Compound, Symmetry, System, Theory, Remark, Result
hexagonal ZrO, P-62m, "(10-10) surface, 7.6 Å film", r²SCAN, -, electronic density of states near the Fermi level (within about 0.2 eV) 0.534 states/eV per atom
monoclinic HfZr2STe5, Cm, -, optB88-vdW, -, electronic density of states near the Fermi level (within about 0.2 eV) 0.222 states/eV per atom
YbTl3, Pm-3m, -, HSE, -, electronic density of states near the Fermi level (within about 0.2 eV) 0.444 states/eV per atom; avg. Fermi velocity vF 11.24 10⁵ m/s
BaAg3Sb2, C2/m, "(110) surface, 13.2 Å film", SCAN+rVV10, -, electronic density of states near the Fermi level (within about 0.2 eV) 0.195 states/eV per atom
hexagonal BaAg2(11-20) slab, P6/mmm, 7.2 Å film, HSE, -, electronic density of states near the Fermi level (within about 0.2 eV) 0.326 states/eV per atom
rhombohedral Sn2Si7C(11-20) slab, R3m, 3.8 Å film, DFT-LDA, -, electronic density of states near the Fermi level (within about 0.2 eV) 0.331 states/eV per atom
hexagonal Co3Ag(11-20) slab, P-6m2, 3.9 Å film, WC, -, electronic density of states near the Fermi level (within about 0.2 eV) 0.954 states/eV per atom; spin polarization P close to the Fermi level -67.05 %; maximum local spin moment 1.891 μ_B
orthorhombic BaSi(010) slab, Pnma, 8.1 Å film, GGA-PBEsol, -, electronic density of states near the Fermi level (within about 0.2 eV) 1.054 states/eV per atom
Mg8AuAl2, Immm, "(001) surface, 14.3 Å film", HSE, doubtful, electronic density of states near the Fermi level (within about 0.2 eV) 0.344 states/eV per atom
NbNiCuAl, F-43m, "(110) surface, 10.6 Å film", r²SCAN, -, electronic density of states near the Fermi level (within about 0.2 eV) 0.454 states/eV per atom
rhombohedral BaLa2Co, R3m, -, GGA-PBEsol, -, electronic density of states near the Fermi level (within about 0.2 eV) 0.984 states/eV per atom; avg. Fermi velocity vF 2.768 10⁵ m/s; Hill shear modulus 8.88 GPa; polycrystalline Young's modulus (Hill) 23.42 GPa; elastic stiffness c11 39.72 GPa; elastic stiffness c12 22.75 GPa
VS, Pnma, "(110) surface, 8.3 Å film", GGA-PBEsol, -, electronic density of states near the Fermi level (within about 0.2 eV) 0.920 states/eV per atom
tetragonal Gd2Au2Sn, P4/mbm, -, r²SCAN, -, electronic density of states near the Fermi level (within about 0.2 eV) 0.455 states/eV per atom; spin polarization P close to the Fermi level -8.56 %; maximum local spin moment 6.839 μ_B
cubic Ti2CrCo(110) slab, Fm-3m, 6.3 Å film, GGA-PBEsol, -, electronic density of states near the Fermi level (within about 0.2 eV) 1.091 states/eV per atom; spin polarization P close to the Fermi level -29.29 %; maximum local spin moment 2.343 μ_B
hexagonal Y3Pt2AgIn3, P-62m, -, r²SCAN, -, electronic density of states near the Fermi level (within about 0.2 eV) 0.482 states/eV per atom
orthorhombic TaSe2, Cmce, "2D form, 3 layers", rVV10, -, electronic density of states near the Fermi level (within about 0.2 eV) 0.847 states/eV per atom